With PET-MAD-S 1.6 (machine-learned potential), we obtain for KLaSTe (R3m, rhombohedral) a bulk modulus B of 32 GPa.
With HSEsol, we obtain for MgNb2B6 (P6/mmm, hexagonal) a softest optical mode frequency at q = 0 (negative if unstable) of 253.7 cm^-1.
Calculations on Rb3LaCl6 (R-3, rhombohedral) with HISS yield a calculated lowest direct band-gap energy E_dir of 7.277 eV, a modulus of rigidity (Hill average) of 5.30 GPa, a Young's modulus (Voigt–Reuss–Hill average) of 14.06 GPa, a c11 of 23.13 GPa, a c12 of 12.69 GPa and a c13 of 9.44 GPa.
Calculations on TiRe3S5Te3 (P3m1, trigonal) with HSEsol+SOC yield a calculated band gap of 0.0 eV.
With PET-MAD-S 1.6+D3(BJ) (machine-learned potential), we obtain for BiSeCl (Cmc21) an average volume per atom of 30 Å³ per atom.
With r2SCAN+rVV10, we obtain for Rb2MnI4 (I4/mmm, tetragonal) (-2.25% biaxial strain in the (001) plane) a net magnetic moment μ of 0.0 Bohr magnetons per atom.
Calculations on Ta3Cr2MoCo3Pt3 (P-1, triclinic) with PET-OMat-S (machine-learned potential) yield a bulk modulus B of 214 GPa.
With optPBE-vdW, we obtain for Ga2Al3N3P2 (R3m, rhombohedral) an average volume per atom of 15 Å³ per atom.
With PBEsol, we obtain for ZnTa2N4 (Fd-3m) a formation energy from the elements of -0.9 eV atom⁻¹.
Calculations on InGa5Te3Se3 (Cm, monoclinic) (-1% uniaxial strain along [010]) with r2SCAN+D3(BJ) yield a softest optical mode frequency at q = 0 (negative if unstable) of 42.62 cm^-1.
With PBEsol, we obtain for LaNi2Ga (R-3m, rhombohedral) a formation energy from the elements of -0.5 eV atom⁻¹.
Calculations on LaMn2SbAs (Cmcm, orthorhombic) with r²SCAN (remark: doubtful) yield a formation energy from the elements of -0.7 eV atom⁻¹.
Calculations on Ba2La2O2Se3 (C2/m) with PBEsol yield an average high-frequency dielectric constant of 5.702 and a n_avg (long-wavelength limit, mean over directions) of 2.388.
Calculations on TaWMo2As4 (Pmm2, orthorhombic) with vdW-DF-cx (remark: doubtful: it includes the strain energy of another functional's geometry) yield a formation energy from the elements of -0.1 eV atom⁻¹.
Calculations on Pt2Cu5Ni (I4/mmm, tetragonal) with HSE06 yield a calculated band gap of 0.0 eV.
Calculations on ordered Mg0.8Cd0.2S (R3m, rhombohedral) with TM yield an average volume per atom of 23 Å³ per atom.